At the vdW-DF level, the (110) surface of B2 FeCo in Pm-3m, #221 (9.9 Å film) shows a surface energy of 2.4 J/m2.
At the DFT-PBE level, the (11-20) surface of In2NP in P3m1, #156 (7.6 Å film) shows a surface energy of 0.4 J/m2.
At the non-SCC DFTB (tight binding) level, the (110) surface of orthorhombic tridymite (SiO2) in C2221, #20 (4.3 Å film) shows a surface energy of 0.7 J/m2. When SiO2 (phase not stated) is measured, the mean surface energy is 0.307 J/m² (silica).
At the RPBE level, the (11-20) surface of ZnHg4Se5 in R3m, #160 (6.4 Å film) (remark: doubtful: it includes the strain energy of another functional's geometry) shows a surface energy of 0.2 J/m2.